DFT results

| formula | space group | system | method | remark | result |
|---|---|---|---|---|---|
| amorphous Ga2O3 | - | Ga atom (neighbours O at 1.84, 1.90, 1.91 and 2.00 Å; nearest metal Ga at 2.88 Å; 2.26 Å from the defect) at an O vacancy (charge +2; the missing O was bonded to 3 Ga; nearest metals Ga at 2.3 Å, Ga at 2.4 Å, Ga at 2.7 Å, Ga at 3.0 Å and Ga at 3.3 Å) | DFT-r2SCAN | such values missed their lab check; a learned potential made the glass | C_Q(⁷¹Ga) 52.0 MHz; quadrupole asymmetry parameter η 0.37 |
| reaction Zn(C2H5)2(g) + SiH2Cl2(g) → Zn(SiHCl2)(C2H5)(g) + C2H6(g) | - | - | PW6B95-D3(BJ)//ωB97X-D3(BJ) | not checked against measurements | ΔH‡(298 K) relative to separated reactants on the singlet surface 140.3 kJ mol⁻¹ |
| slab model of the tetragonal Hf0.5Zr0.5O2 (001) surface (P42/nmc, free-standing, 6 cation layers) | - | indexed with a = 3.6 Å, b = 3.6 Å, c = 5.2 Å, Hf and Zr on alternating planes, each surface with 2 × (2 F in place of one O) per 26 Å² | r2SCAN on r2SCAN+rVV10 geometries | not checked against measurements; the film left that phase as it relaxed, and what it became depends on the search | surface excess energy per unit area, averaged over the top and bottom surfaces and referenced to the crystal and free HF and H2O at 0 K -1.405 J/m^2; energy above the monoclinic bulk (space group P21/c), with HF and H2O referenced to the free molecules at 0 K -260.9 meV per cation; substitution energy per O replaced with 2 F, relative to the clean slab, with HF as reactant and H2O as by-product (negative if exothermic) -2.265 eV; absolute difference in E_vac between the top and bottom surfaces 0.01 eV |
| Σ79 (11 1 6)[11-2] symmetric tilt grain boundary in bcc Mo | - | - | DFT-r2SCAN | this method missed its lab check | specific grain boundary energy 2.315 J/m^2; excess volume per unit area 0.30 angstrom |
| zinc-blende SiGe | F-43m | Hg on Si's site, an ordered alloy, net spin 1 μB at charge -1 and 0 μB at charge -2 | HISS | this method missed its lab check | double acceptor level (-1/-2) above E_v 0.77 eV; double acceptor level (-1/-2) below E_c 0.58 eV |
| amorphous organosilicate dielectric (SiCOH) averaging 0.67 methyl groups per silicon atom (simulated as Si27C18O45H54) | - | reaction Si-CH3 + HF → Si-F + CH4 of one molecule with one Si-CH3 bond, attack at the Si of one SiO3C1 unit, 1.83 Å bond picked for low saddle-point energy, leaving C attached to 3 H and 1 Si at 109°, 110° and 113° to this bond | PBE0-D3(BJ) on r2SCAN+rVV10 geometries | not checked against measurements; the glass is a bond-switching model | insertion energy of the intact molecule from the gas phase to a site beside the bond in the empty glass -0.29 eV |
| GaAs (gallium arsenide) | F-43m, no. 216 | Sn_As at the (111) intrinsic stacking fault, net charge -1, measured from its energy in the bulk on whichever side of the polar fault is lower in energy | r2SCAN (VASP) | not checked against measurements; uncertain by about 0.005 eV from the potential step across the fault | relative defect energy ΔE at a hexagonal (h) site 0.4 Å from the fault mid-plane towards the anion-polar face -0.015 eV; E_seg (hexagonal stacking, 2.9 Å from the fault midplane toward the cation face) -0.013 eV; site energy at 3.7 Å from the fault center toward the anion face (cubic stacking) 0.000 eV; site energy at 10.2 Å from the fault center toward the anion face (cubic stacking) -0.001 eV |
| α-cristobalite SiO2(101) surface with a single-silanol density of 4.9 nm⁻² | - | reaction O-H* + P(NMe2)3 → O-P(NMe2)2* + HNMe2 (first ligand exchange), slab model with a 1.63 nm² lateral cell | r2SCAN+rVV10 | this method missed its lab check on barriers | energy barrier measured from the adsorbed state 1.09 eV; apparent barrier referenced to separated reactants 0.09 eV; reverse activation barrier with an intermediate as starting state 1.31 eV; energetic span of the reaction path, desorption included (largest rise from any state to a later one) 1.09 eV |
| cubic Laves phase Al2Lu | Fd-3m, no. 227 | - | LAK | not checked against measurements | total Fermi surface area, summed over both spins 21.8 Å⁻²; mean Fermi velocity v_F 5.70 ×10⁵ m/s; Fermi-level DOS per atom 0.532 states/(eV atom) |
| reaction in which HF, acting with the H3O⁺ cation, splits the Al–O bond of Al(OH)2(H2O)–OSi(OH)3 (a cluster model of aluminum silicate) in water | - | pathway with the new ligand coordinating to the metal first, 3 additional explicit waters, preformed etchant complex at 1 mol/L | r2SCAN-D4/SMD//B3LYP-D4 | this method missed its lab check; includes the metal's uptake of water; the metal may hold too few waters; forms with a further bridge, which can be much lower, were left out | product-complex free energy at 25 °C, referenced to the free reactants -45.0 kJ mol⁻¹ |
| reaction Cu(hfac)(vtms)* + H* → Cu(vtms)* + Hhfac* on Al-terminated θ-CuAl2(001) | - | Hhfac: hexafluoroacetylacetone (enol), hfac: hexafluoroacetylacetonate, vtms: vinyltrimethylsilane, SiC5H12 | optB88-vdW//rev-vdW-DF2 | the same calculation in rev-vdW-DF2 missed its lab check; only an estimate, as no saddle converged | E_a relative to separately adsorbed reactants 0.98 eV |
| gas-phase DEA pathway from TiCl(OH)3 to the fragment anion OH⁻ and its neutral counterpart TiCl(OH)2 | - | - | B2GP-PLYP-D3(BJ)//ωB97X-D3(BJ) | not checked against measurements | thermochemical threshold at 0 K 2.75 eV |
| TS3 structure on the aqueous-phase pathway for Ge–Si scission of GeH2(OH)-SiH3 (a molecular model of SiGe) by the OH⁻ anion | - | 3 further explicit waters, etchant at 1 mol/L, associative path; at this point: H transfer | ωB97M-V/SMD//B3LYP-D4 | - | partial charge on the central Ge from IAO population analysis 1.12 e; net atomic charge of the leaving Si from IAO population analysis 0.04 e |
| (010) 180° domain wall in orthorhombic Pca21 ZrO2 | - | with the tetragonal pattern reversed and the polar layers shifted by half a cell, strained across the polar axis by +1.5% along a and 0% along b | HSE06 on r2SCAN+rVV10 geometries | not checked against measurements | calculated E_g (of a single domain, on the supercell's k-mesh) 5.5 eV; calculated E_g (with the walls, on the supercell's k-mesh) 5.4 eV; valence band maximum relative to that of a single domain 0.08 eV; conduction band minimum relative to that of a single domain -0.06 eV |
| loss of one H atom from adsorbed CH3NHCHCH2 to the Co(0001) surface, leaving CH3NHCCH2* and H* | - | - | harmonic transition-state theory on optB88-vdW//rev-vdW-DF2 | the same calculation in rev-vdW-DF2 missed its lab check on barriers | log10(k_1/s⁻¹), forward step, T = 200 °C 8.8; log10(k_1/s⁻¹), forward step, T = 300 °C 9.7; log10(k_1/s⁻¹), forward step, T = 400 °C 10.3; base-10 logarithm of the per-site reverse rate constant in s⁻¹ at 300 °C and unit coverages 8.5; log10 of the fraction of gas-phase collisions with the surface that lead to reaction at 300 °C 0.0 |
| HfI4 + SiH2Cl2 → HfClI3 + SiH2ClI (gas-phase ligand exchange) | - | - | transition-state theory with Eckart tunneling on ωB97M-V//ωB97X-D3(BJ) | not checked against measurements | log10 of the fraction of collisions leading to reaction at 100 °C (high-pressure limit) -16.5; log10 of the fraction of collisions leading to reaction at 200 °C (high-pressure limit) -14.1; log10 of the fraction of collisions leading to reaction at 300 °C (high-pressure limit) -12.5; log10 of the fraction of collisions leading to reaction at 400 °C (high-pressure limit) -11.4 |